First-principles data

We ran DFT-r2SCAN on a neutral Ni_{Ga} center (site 3 of 3) in Ca2Ni3CuGa4 (space group P-4m2) (30-atom supercell) and found that its density of states within about 0.4 eV of the Fermi level is 0.526 states/eV per atom.

We ran r²SCAN+SOC on a neutral Ir vacancy in Ti2Ir6B (space group Fm-3m) (36-atom cell) and found that its density of states within about 0.4 eV of the Fermi level is 0.366 states/eV per atom.